{"compound": "polar o-phase HfO₂ with Zr replacing 25% of the cations plane by plane, in adjacent cation planes normal to its b axis", "system": "no applied stress, Hf₂₄Zr₈O₆₄ supercell, polarity inversion in 32 f.u. via the lowest-energy unconstrained route found", "method": "DFT (r2SCAN)", "remark": "not checked against measurements", "ΔEsw (switching barrier) [meV per formula unit]": 66.2}
{"compound": "CCCHCC* → CHCC* + C2* on Al-terminated θ-CuAl₂(001)", "method": "r2SCAN+rVV10//rev-vdW-DF2", "remark": "not checked against measurements; the surface itself rearranges", "ΔE_rxn (species adsorbed separately) [eV]": 0.17}
{"compound": "reaction Ti(CH3NCH2)(N(CH3)2)3* → Ti(N(CH3)2)3* + CH3NCH2* on Si-terminated TiSi(210) (axes b < c < a)", "method": "r2SCAN+rVV10//rev-vdW-DF2", "remark": "the same calculation in rev-vdW-DF2 missed its lab check; the barrier may be too low, as DFT didn't follow the whole path", "activation energy from the adsorbed reactant [eV]": 0.63}
{"compound": "osmium", "space_group": "No. 194", "system": "substrate-free layer, 1.73 nm thick, parallel to the (0001) plane, 8-atomic-layer-thick film", "method": "DFT (r2SCAN)", "remark": "not checked against measurements", "formation energy per atom relative to the parent bulk crystal at 0 K [eV/atom]": 0.325, "effective surface energy γ_eff at 0 K (excess energy per nominal area) [J m-2]": 3.20}
{"compound": "gaseous Zn(CH2tBu)", "system": "name: (neopentyl)zinc", "method": "ωB97M-V//ωB97X-D3(BJ)", "remark": "not checked against measurements", "adiabatic ionization energy [eV]": 6.73}
{"compound": "glassy InGaZnO₄", "system": "Zn atom (bonded to 4 O; 3.88 Å from the defect) (the lower in coupling of 2 such) at an O vacancy holding one H (charge -1; as H on metal; the missing O was bonded to 1 In and 3 Ga; nearest metals Ga at 2.0 Å, Ga at 2.2 Å, Ga at 2.5 Å, In at 2.5 Å and In at 2.9 Å)", "method": "DFT (r2SCAN)", "remark": "such values missed their lab check; a learned potential made the glass; metals trap two of the electrons, and in HSE06 such forms are almost never as stable as charge +1", "nuclear quadrupole coupling constant C_Q of ⁶⁷Zn [MHz]": -10.6, "EFG tensor asymmetry": 0.56}
{"compound": "a-Ta₂O₅ with an OH site density of 4.7 sites/nm²", "system": "reaction O-H* + MoO2Cl2 → O-MoO2Cl* + HCl at a full inhibitor layer of butylphosphonic acid (bound by BuPO3H2 + OH* → PC4H10O3* + H2O; 4.7 per nm²), less one molecule per cell,, lateral cell area 1.27 nm², under 10 Pa of gas", "method": "transition-state theory on rev-vdW-DF2//r2SCAN+rVV10", "remark": "not checked against measurements; one patch of a glass that a learned potential made; the reference layer relaxed to a lower form; the slab has a lower form; with estimated vibrations", "Arrhenius activation energy at 400 °C, relative to the adsorbed state [eV]": 1.95, "log k (base 10, k in s⁻¹) for the surface reaction from the adsorbed state at 400 °C": -1.4, "log10 of the reverse rate constant in s⁻¹ at 400 °C": 7.6, "log10 of the reactive sticking coefficient at 400 °C": -11.9}
{"compound": "rock-salt MgO", "system": "(001) film at 0% biaxial strain, space group Fm-3m", "method": "HSE06 on r2SCAN+rVV10 geometries", "remark": "not checked against measurements", "computed E_gap [eV]": 6.66}
{"compound": "bare bixbyite In2O3(111)", "system": "reaction HfCl4 → HfCl3* + Cl* (dissociative adsorption), 1.78 nm² surface cell", "method": "r2SCAN+rVV10", "remark": "not checked against measurements; other bonds change too", "binding energy before reaction (negative if bound) [eV]": -2.75, "reaction energy relative to the separated reactants [eV]": -2.82}
{"compound": "gaseous WI6", "system": "name: tungsten hexaiodide", "method": "ωB97M-V without VV10//ωB97X-D3(BJ)", "dipole moment [D]": 0.03}
{"compound": "Al(CH3CH(CH2)CH3)2(N(CH3)2) adsorbed on Al-terminated γ-TiAl(110)", "method": "optB88-vdW//rev-vdW-DF2", "remark": "the same calculation in rev-vdW-DF2 missed its lab check", "E_ads (negative if bound) [eV]": -1.96, "formation energy ΔEf with respect to solid aluminum and gaseous CH₄, NH₃ and H₂ [eV]": 4.50}
{"compound": "anatase TiO₂ (001) (bulk I41/amd, free-standing slab, 6 cation layers)", "system": "cell: 2×2, cell area: 57 Å², H₂O uptake: 6 per face per cell", "method": "r2SCAN+rVV10", "remark": "not checked against measurements; some molecules are loosely bound and turn easily; sensitive to the arrangement of H", "average bond length of 2-fold cation-coordinated OH at the termination with the lower vacuum level [Å]": 2.05, "average partial charge (Bader) on OH attached to 2 cations on the face where the vacuum level is lower [e]": -0.64, "mean Bader charge of H2O bound to no cations (at the face with the lower vacuum level) [e]": -0.01, "average bond length of H₂O bonded to 1 cation on the surface with the lower vacuum level [Å]": 2.13, "average Bader charge of H₂O bonded to 1 cation on the surface with the lower vacuum level [e]": 0.02}